SrCrSi$_{3}$O$_{9}$ (space group Cc) by PBE+U => magnetic moment per atom 0.14 μB/atom
Fe$_{3}$Co$_{2}$Pt (space group P4/mmm) by RPBE => magnetic moment per atom 2.05 μB/atom